Calculated properties

Task: estimate the PBEsol on HSE06 geometries result for magnesium replacing aluminum complexed with hafnium replacing aluminum in theta-alumina (charge +1, spin 1/2, on the Al site with 6 O at a mean 1.93 Å and the Al site with 6 O at a mean 1.93 Å, about C1 symmetry) (remark: HSE06, which gave the structure, may spread the hole too far).
Answer: total spin population on the Al atoms -0.01 electrons, total spin population on the Hf atoms 0.00 electrons, total spin population on the Mg atoms 0.00 electrons and total spin population on the O atoms 1.01 electrons

Task: estimate the r²SCAN result for wurtzite-structure Al$_{0.67}$Sc$_{0.33}$N containing 4.17 at.% magnesium and 4.17 at.% titanium relative to total cations (stress-free, one quasi-random Al28Sc16Ti2Mg2N48 cell, uniform polarization reversal through the layered hexagonal structure) (remark: the same calculation in r2SCAN+rVV10 missed its lab check; real films switch at far lower fields).
Answer: intrinsic coercive field from the maximum slope of the switching path, forward 10.2 MV/cm and backward-switching intrinsic E$_c$, from the steepest gradient of the energy–polarization path 9.6 MV/cm

Q: What does ωB97X-D3(BJ) give for the reactant complex of the gas-phase silylation Sc(N(CH3)2)3 + SiH4 → Sc(N(CH3)2)2(SiH3) + HN(CH3)2 (singlet)?
A: The S − ΣS(free reactants) at 298 K, 1 bar is -136.1 J/(mol K), the scandium–hydrogen interatomic distance for the additional bond joining the reactants is 2.13 Å, the Mayer bond order (MBO) of the additional Sc–H bond linking the reactants is 0.20, the nitrogen–silicon interatomic distance for the additional bond joining the reactants is 2.66 Å, the Mayer bond order (MBO) of the additional N–Si bond linking the reactants is 0.16 and the Hirshfeld partial charge summed over the first reactant's atoms is -0.06 e.

Task: estimate the HSE06-D3//r2SCAN+rVV10 result for HCOOH adsorbed on hydroxylated wurtzite ZnO(0001), with 5.6 bridging OH per nm² (coverage 0.92 per nm², reacted: split into OH (on Zn) and CHO (on O and Zn), 1 C-O bond opened) (remark: not checked against measurements; the slab has an unscreened polarization field; other products may be lower).
Answer: reactive chemisorption energy, gas-phase reference (negative = exothermic) -2.19 eV

Task: estimate the PBEsol on rescaled r2SCAN geometries result for interstitial C in MoN (Pnma) (another low site, C takes a site of N and pushes that atom out, C next to 6 Mo, host N displaced off the lattice sites, 0.07 Å from the nearest ideal N site) (remark: not checked against measurements).
Answer: energy relative to r2SCAN's most stable site (C next to 6 Mo, host N displaced off the lattice sites), without zero-point energy 0.02 eV

Task: estimate the PW6B95-D3(BJ)//ωB97X-D3(BJ) result for the gas-phase reaction HfCp2Cl2 + cyclo[CH2SiH2CH2SiH2] → Hf(CH2SiH2CH2SiH2Cl)Cp2Cl (second reactant: a molecular model of a carbosilane ring of two Si; surface modeled: a low-k organosilicate) (remark: not checked against measurements; another of the model's groups binds in the highest saddle, which may lie too low).
Answer: singlet TS enthalpy relative to isolated reactants (T = 298 K) 118.4 kJ/mol

Q: What does rev-vdW-DF2//r2SCAN+rVV10 give for the reaction 1/2 Cl2(g) → Cl(surface) on Cl-covered GaAs(110) at a coverage of 17.7 Cl atoms/nm², starting from the clean surface (1.35 nm² cell) (remark: r2SCAN+rVV10 missed its lab check on metals; a rebuilt layer, which a real surface needn't reach)?
A: The mean reaction energy between 13.3 nm⁻² and this coverage is -0.97 eV.

Q: What does ωB97X-D3(BJ) give for an intermediate of the gas-phase ligand exchange Rh(Me-amd)(CO)2 + SiH3N(CH3)2 → Rh(N(CH3)2)(CO)2 + SiH3N(C(CH3)(NCH3))(CH3) (singlet, with both the old and the new bonds; Me-amd: N,N'-dimethylacetamidinate)?
A: The Rh–N distance (bond broken in the reaction) is 2.09 Å, the Mayer bond order (MBO) of the Rh–N bond cleaved during the reaction is 0.34, the Si–N distance (bond broken in the reaction) is 1.99 Å, the Mayer bond order (MBO) of the Si–N bond cleaved during the reaction is 0.61, the Rh-N internuclear distance for the bond formed in going from reactants to products is 2.11 Å and the MBO(Rh–N) for the bond formed during the reaction is 0.37.